Computed values

compound & symmetry & system & theory & κL along the highest-κ direction at 300 K (r2SCAN, BTE) [W/m·K] & isotropic average of the lattice thermal conductivity tensor at 300 K without isotopic disorder (phonon Boltzmann equation, r2SCAN meta-GGA) [W/m·K] & four-phonon scattering rate of heat-carrying phonons normalized to their total rate at 300 K (Boltzmann equation, r2SCAN functional) [%] & phonon MFP at 50% of cumulative κL at 300 K from the Boltzmann transport equation with r2SCAN [nm] & lattice thermal conductivity along the a axis at 300 K from the Boltzmann transport equation with r2SCAN [W/m·K] & component of the lattice thermal conductivity tensor along b at 300 K (DFT-r2SCAN, BTE) [W/m·K] \\
\hline
BeAl₃As₃Te & R3m & temperature: 300 & r²SCAN & 57.64 & 55.88 & 11.8 & 199.7 & 57.64 & 57.64 \\
Lu₂CrO₆ & P4₂/nnm & temperature: 300 & r²SCAN & 5.13 & 4.17 & 13.0 & 13.4 & 5.13 & 5.13 \\